Relaxed structures from a DFT study of Mg on Cu's site next to Mg on Cu's site in Cu2O (Pn-3m)

They can include metastable forms, forms that only their symmetry keeps from distorting, and reference structures, such as a clean host or a free molecule. Many lattices were held, and may come from another functional. Learned potentials proposed many of the starting structures, and made any amorphous part.

A supercell with the defect (78 Cu, 2 Mg and 40 O atoms, charge +2), relaxed in r2SCAN:
120
Lattice="-8.494 4.247 8.494 8.494 -8.494 4.247 8.494 4.247 8.494" pbc="T T T"
Cu 2.189 0.034 2.135
O 3.316 -0.937 3.251
Cu 4.267 -4.242 4.227
Cu 2.203 -2.023 4.259
Cu 0.13 0.024 4.284
Cu 4.307 0.21 4.337
Cu -2.121 2.126 4.302
Cu 6.262 -6.336 4.506
O 1.236 1.087 5.32
O 5.245 -3.149 5.358
O -3.183 1.077 5.398
O 5.33 1.356 5.393
Cu 8.476 -6.425 6.341
Cu 8.37 -2.173 6.28
Mg 5.22 3.064 6.334
Cu 6.334 -4.252 6.374
Cu -0.013 -2.102 6.387
Cu 2.162 -0.053 6.449
Cu 6.331 0.117 6.356
Cu 0.081 2.098 6.355
Cu -4.3 2.164 6.396
Cu 4.167 -2.133 6.472
Cu -2.11 0.004 6.458
O 3.551 3.228 7.314
O 7.097 3.389 7.271
O 7.416 -5.339 7.415
O 7.372 -1.042 7.366
O -1.055 3.108 7.409
O -5.418 3.258 7.39
O -1.073 -1.09 7.54
O 3.076 -1.164 7.624
Cu 2.391 2.185 8.321
Cu 10.683 -6.305 8.423
Cu 0.066 4.176 8.417
Cu 8.517 -4.298 8.479
Cu 10.631 -2.158 8.508
Cu 6.337 -2.099 8.48
Cu 0.081 0.04 8.493
Cu 8.455 -0.007 8.453
Cu -2.093 2.064 8.53
Cu 4.161 -4.192 8.589
Cu 1.86 -2.229 8.597
Cu 4.239 -0.062 8.582
Cu 6.479 2.205 8.642
Cu 8.369 4.022 8.629
Cu 4.197 4.31 8.687
O 1.221 1.222 9.398
O 9.553 1.022 9.535
O 9.614 -3.277 9.565
O 5.316 -3.168 9.594
O -3.14 1.017 9.645
O 5.338 1.073 9.575
O 0.602 -3.215 9.696
Cu 2.322 0.242 10.545
Cu 0.078 2.151 10.527
Cu 6.376 -4.279 10.625
Cu 10.793 -4.278 10.592
Cu 1.881 -4.227 10.638
Cu 12.85 -2.278 10.57
Cu 8.545 -2.181 10.605
Cu 4.24 -2.097 10.645
Cu 0.627 -1.329 10.577
Cu -2.145 -0.212 10.614
Cu 6.403 -0.024 10.615
Cu 10.67 -0.027 10.573
Cu 8.519 2.12 10.601
Cu -2.116 4.193 10.593
Cu 2.187 4.196 10.645
Cu 4.275 2.123 10.689
Cu -4.172 2.155 10.694
Cu 6.381 4.248 10.764
O -1.166 -1.522 11.55
O 11.808 -1.094 11.572
O -1.053 3.093 11.644
O 7.478 -1.1 11.659
O 3.145 -1.008 11.669
O 7.535 3.191 11.739
O 3.18 3.141 11.799
Cu -2.046 6.243 12.535
Cu 10.732 -2.156 12.64
Cu 4.19 -4.229 12.72
Cu 6.386 -2.166 12.708
Cu 2.055 -2.124 12.697
Cu -0.203 -0.281 12.673
Cu 4.212 0.045 12.749
Cu 8.534 0.013 12.69
Cu -2.149 2.09 12.744
Cu 1.998 2.055 12.733
Cu 6.408 2.155 12.773
Cu -0.052 4.193 12.753
Cu 1.975 6.389 12.845
Cu 4.231 4.239 12.853
O 9.71 -3.29 13.683
O 0.832 0.936 13.656
O 9.555 1.145 13.738
O 1.031 -3.276 13.753
O 5.308 -3.214 13.787
O 5.279 1.12 13.805
O 0.903 5.308 13.891
O 13.701 -3.151 14.092
Cu 8.589 -2.227 14.675
Cu 1.997 -0.007 14.749
Cu 4.242 -2.087 14.803
Cu 6.366 -0.017 14.767
Cu 10.534 0.084 14.892
Cu 4.24 2.162 14.918
Cu 2.043 4.264 14.91
Cu -0.192 6.435 14.895
Cu 12.61 -2.051 15.084
O 7.481 -1.167 15.689
O 3.187 -0.941 15.818
O 3.154 3.227 15.962
O 11.5 -0.964 16.066
Cu 8.507 -0.057 16.764
Cu 4.32 0.147 16.819
Cu 6.197 1.995 16.865
Cu 4.266 4.239 17.045
Cu 2.063 6.4 16.966
O 5.524 0.721 18.199
Mg 7.301 0.927 19.124
